When Ag2ZrF8 (space group P-3m1, trigonal) is calculated with r²SCAN (remark: elastically unstable), the mass per unit volume is 4.60 g cm⁻³. When MnGe2F6 (space group C2/c, monoclinic) is calculated with r2SCAN+U+rVV10 (remark: elastically unstable), the mass per unit volume is 3.71 g cm⁻³. We ran r²SCAN on ordered In0.2Ga0.8 (space group I4/mmm, tetragonal) and found that its mass per unit volume is 6.41 g cm⁻³. When LaScGeO5 (space group C2/c, monoclinic) is calculated with r²SCAN, the mass per unit volume is 5.17 g cm⁻³. We ran r2SCAN+rVV10 on AgAu2PS4 (space group I222, orthorhombic) and found that its mass per unit volume is 6.40 g cm⁻³. We ran r2SCAN+U on MoO2F (space group Cm, monoclinic) and found that its mass per unit volume is 4.20 g cm⁻³. When Sr8Ga2O (space group C2/m) is calculated with r2SCAN+rVV10, the mass per unit volume is 3.32 g cm⁻³. When Ca2LaIr9 (space group R-3m) is calculated with r²SCAN, the mass per unit volume is 15.1 g cm⁻³. We ran r²SCAN on RhAsO4 (space group Cmmm, orthorhombic) and found that its mass per unit volume is 6.75 g cm⁻³. When LaAu2GaSn (space group P4/nmm) is calculated with r²SCAN, the mass per unit volume is 10.6 g cm⁻³. When Sc6IrGe2 (space group P-62m, hexagonal) is calculated with r²SCAN, the mass per unit volume is 5.46 g cm⁻³. When YPd4Cu2Ga (space group R-3m, rhombohedral) is calculated with r²SCAN (remark: elastically unstable), the mass per unit volume is 9.58 g cm⁻³. We ran r2SCAN+rVV10 on Pr2Ni2I (space group Cmcm) and found that its mass per unit volume is 7.02 g cm⁻³. When YHf2F11 (space group Ibam, orthorhombic) is calculated with r²SCAN, the mass per unit volume is 5.41 g cm⁻³. We ran r²SCAN on La2BiO5 (space group P2_1/c, monoclinic) and found that its mass per unit volume is 7.31 g cm⁻³. When Zr4CoZn (space group P4/mcc) is calculated with r²SCAN (remark: elastically unstable), the mass per unit volume is 7.03 g cm⁻³. We ran r2SCAN+rVV10 on AsTe2 (space group P-3m1, trigonal) (remark: elastically unstable) and found that its mass per unit volume is 6.63 g cm⁻³. We ran r²SCAN on Ba4Sr3Ca2 (space group C2/m, monoclinic) and found that its mass per unit volume is 2.89 g cm⁻³. We ran r²SCAN on Sr2MgPt4As3 (space group P-4m2, tetragonal) and found that its mass per unit volume is 9.98 g cm⁻³. When Mg2AuAlSe4 (space group I-42m, tetragonal) is calculated with r2SCAN+rVV10, the mass per unit volume is 4.90 g cm⁻³. We ran r2SCAN+U on Cu2SnV3(PO4)6 (space group P1, triclinic) and found that its mass per unit volume is 3.62 g cm⁻³. We ran r²SCAN on BaRhO2 (space group Cmcm, orthorhombic) and found that its mass per unit volume is 6.68 g cm⁻³. When Y2CoGa10 (space group I4/mmm, tetragonal) is calculated with r²SCAN, the mass per unit volume is 6.57 g cm⁻³. We ran r²SCAN on Y2Pd3Au3 (space group R32, rhombohedral) (remark: elastically unstable) and found that its mass per unit volume is 11.9 g cm⁻³. When Mg2AsPO7 (space group Cm, monoclinic) is calculated with r²SCAN, the mass per unit volume is 3.59 g cm⁻³. When Sr2BiTiO6 (space group R-3) is calculated with r²SCAN, the mass per unit volume is 6.40 g cm⁻³. When Sc4FePt3 (space group P4/mmm) is calculated with r²SCAN, the mass per unit volume is 9.80 g cm⁻³. When Mn8N (space group I4/mmm, tetragonal) is calculated with r²SCAN, the mass per unit volume is 6.15 g cm⁻³. When BaSr3Ag (space group Cm) is calculated with r²SCAN, the mass per unit volume is 3.51 g cm⁻³. When Ba3IrO6 (space group C2/m, monoclinic) is calculated with r²SCAN (remark: elastically unstable), the mass per unit volume is 6.91 g cm⁻³. We ran r²SCAN on BaGeO2S (space group Cmcm, orthorhombic) and found that its mass per unit volume is 4.51 g cm⁻³. When Ba2RhPt3Sb4 (space group P-4m2, tetragonal) is calculated with r²SCAN, the mass per unit volume is 9.99 g cm⁻³.